Simulation summary

formula & symmetry & case & theory & remark & result & expt. \\
\hline
tetragonal SnCuO$_{2}$ & P4mm & - & PBE+D3(BJ) & - & electronic DOS in a window of about ±0.2 eV centered on the Fermi energy 0.433 states/eV per atom; Fermi velocity averaged over the Fermi surface 3.305 10⁵ m/s & - \\
hexagonal AgLaO$_{2}$ & P6$_{3}$/mmc & (11$\bar{2}$0) surface plane, 9.6 Å thick & PBE & - & average nearest-neighbor distance 2.116 Å; slab thickness between the outermost nuclei 7.404 Å; closest atom–atom distance 2.026 Å & - \\
L12 Ir$_{3}$Ta & Pm$\bar{3}$m & (111) surface plane, 4.5 Å thick & PBE & - & electronic DOS in a window of about ±0.2 eV centered on the Fermi energy 1.185 states/eV per atom & - \\
Al$_{2}$CaSi$_{2}$ & - & film, in (11$\bar{2}$0) orientation,, roughly 8 angstroms thick & optB88-vdW & - & calculated direct gap E$_{g}$,dir 0.836 eV & - \\
cassiterite (SnO$_{2}$) & - & (100) surface plane, 7.2 Å thick & PBE+D3(BJ) & - & calculated bandgap energy 1.3 eV & bulk SnO2 (P42/mnm): band gap = 3.6 eV (bulk) \\
ZnSiN2 & P3m1 & (11-20) surface, 6.1 Å film & r2SCAN & - & electron affinity (EA) 3.8 eV & - \\
3R-WS$_{2}$ & - & two-dimensional crystal, 5L & optB88-vdW & - & cleavage energy 0.5 J m-2 & - \\
tetragonal Cu$_{2}$ThSi$_{2}$ & I4/mmm & point defect V$_\text{Cu}^{0}$, 25-site supercell, all Δμ = 0 relative to the elemental phases & r2SCAN+D3(BJ) & - & formation enthalpy 1.0 eV & - \\
tetragonal TaK$_{3}$O$_{8}$ & I$\bar{4}$2m & point defect Hf$_\text{Ta}$, 1 in every 4 substituted & r2SCAN+D3(BJ) & - & total magnetic moment per cell 1 Bohr magnetons; maximum site-projected spin moment 0.100 Bohr magnetons & - \\
monoclinic CdCaF$_{4}$ & C2/m & (100) surface plane, 18.7 Å thick & PBEsol & - & surface energy per unit area 0.4 J m-2 & - \\
Al$_{6}$Te$_{3}$SeS$_{2}$ & - & two-dimensional crystal & PBEsol & - & formation energy -0.5 eV/atom & - \\
rhombohedral Sb$_{2}$STe$_{2}$ & R3m & two-dimensional crystal, 2L & PBE0@PBE & - & calculated bandgap energy 1.1 eV & - \\
monoclinic Cd$_{2}$Au$_{3}$ & C2/m & (001) surface plane, 4.7 Å thick & PBEsol & doubtful: the k-mesh, or the interpolation on it, may be too coarse & electronic DOS in a window of about ±0.2 eV centered on the Fermi energy 0.264 states/eV per atom & - \\
wurtzite CdSe & P63mc & (10-10) surface, 11.2 Å film & HSE06@PBE & - & calculated bandgap energy 1.9 eV & bulk CdSe (P63mc): band gap = 1.7 eV (300 K) \\
tetragonal ordered In$_{0.5}$Al$_{0.25}$Ga$_{0.25}$Sb & I$\bar{4}$ & - & PET-OMAD-S (machine-learned potential) & - & volume per atom 32 Å^3/atom & - \\
Sc4AlN5 & R-3m & O substituting for N (site 3 of 3), 1 in 20 & PBE & doubtful: it includes the strain energy of another functional's geometry & substitution energy -3.1 eV & - \\